{"formula": "C2 Sb1 V1", "case": "ultrathin sheet, biaxial in-plane strain ε = -1.2%", "xc": "PBEsol", "remark": "doubtful", "E_vac − E_CBM [eV]": 5.37}
{"formula": "lead iodide PbI2", "case": "ultrathin sheet", "xc": "rSCAN", "E_vac − E_CBM [eV]": 3.86}
{"formula": "In2SeS", "case": "sheet", "xc": "r2SCAN", "remark": "doubtful", "E_vac − E_CBM [eV]": 4.45}
{"formula": "As1 B1", "case": "ultrathin sheet", "xc": "HSE06@PBE", "E_vac − E_CBM [eV]": 3.94}
{"formula": "MgHgCl4", "case": "sheet", "xc": "PBEsol", "E_vac − E_CBM [eV]": 4.71}
{"formula": "indium chloride InCl3", "case": "ultrathin sheet, lattice fixed to that of InBr3", "xc": "rSCAN", "E_vac − E_CBM [eV]": 4.67}
{"formula": "Bi2 Ge1 Te4", "case": "ultrathin sheet, biaxial in-plane strain ε = -0.8%", "xc": "optB88-vdW", "remark": "doubtful", "E_vac − E_CBM [eV]": 4.84}
{"formula": "S2 Se3 Sn1 Te1 Zr2", "case": "ultrathin sheet", "xc": "r2SCAN", "E_vac − E_CBM [eV]": 5.50}
{"formula": "MoO2", "case": "sheet", "xc": "PBEsol", "E_vac − E_CBM [eV]": 5.69}
{"formula": "Ca1 H2 O2", "case": "ultrathin sheet", "xc": "r2SCAN", "E_vac − E_CBM [eV]": 0.75}
{"formula": "MoS2", "case": "sheet, on the lattice of MoSe2", "xc": "HSE06@PBE", "remark": "doubtful: the step to a band edge, which was taken from another method's bands, may not hold here", "E_vac − E_CBM [eV]": 4.35}
{"formula": "gallium sulfide GaS", "case": "ultrathin sheet", "xc": "PBE", "E_vac − E_CBM [eV]": 3.54}
{"formula": "tungsten molybdenum oxide WMoO6", "case": "ultrathin sheet", "xc": "PBE", "remark": "doubtful", "E_vac − E_CBM [eV]": 7.49}
{"formula": "bismuth telluride Bi2Te3", "case": "ultrathin sheet, biaxial in-plane strain ε = +1%", "xc": "PBE", "E_vac − E_CBM [eV]": 4.65}
{"formula": "S3 Se1 W2", "case": "ultrathin sheet", "xc": "r²SCAN+rVV10", "E_vac − E_CBM [eV]": 3.93}
{"formula": "Bi2Ga4Se6Te3", "case": "sheet, on the lattice of Bi2Sb4Se6Te3", "xc": "PBE", "E_vac − E_CBM [eV]": 5.43}
{"formula": "Sb2 Se2 Te1", "case": "ultrathin sheet", "xc": "PBEsol", "remark": "doubtful", "E_vac − E_CBM [eV]": 4.71}
{"formula": "tungsten selenide WSe2", "case": "ultrathin sheet", "xc": "HSE06@PBE", "E_vac − E_CBM [eV]": 3.20}
{"formula": "Br1 Cl1 In2", "case": "ultrathin sheet, biaxial in-plane strain ε = +2%", "xc": "PBE", "remark": "doubtful", "E_vac − E_CBM [eV]": 2.70}
{"formula": "hafnium zirconium tin selenide HfZrSnSe6", "case": "ultrathin sheet", "xc": "WC", "E_vac − E_CBM [eV]": 5.67}
{"formula": "CdSnI4", "case": "sheet", "xc": "SCAN", "E_vac − E_CBM [eV]": 3.85}
{"formula": "cadmium iodide CdI2", "case": "ultrathin sheet", "xc": "LDA", "E_vac − E_CBM [eV]": 4.01}
{"formula": "As5 Bi1 Se2 Te7", "case": "ultrathin sheet", "xc": "r2SCAN", "E_vac − E_CBM [eV]": 4.52}
{"formula": "MoSSe", "case": "sheet", "xc": "PBEsol", "remark": "doubtful", "E_vac − E_CBM [eV]": 3.64}